Mn2ZnC (P63/mmc, hexagonal), N_C center, 25% N / GGA-PBEsol / density of states within about 0.4 eV of the Fermi level 0.649 states/eV per atom / spin polarisation near the Fermi level -2.94 % / net spin moment of the cell 14.93 μB / largest spin moment on one atom 1.849 μB
TiCl2, Sc_Ti center in a sheet, 1 in 12 / r2SCAN+D3(BJ) / work function 4.5 eV
Sc3CuZn3Si2 (P-62m, hexagonal), (10-10)-oriented surface, 22.1 Å film / HSE06 hybrid DFT / work function 3.4 eV
Ti2MoGa2 (P4/mbm, tetragonal), Ge_Ga center, 1 in 12 / r2SCAN+rVV10 / substitution energy -0.8 eV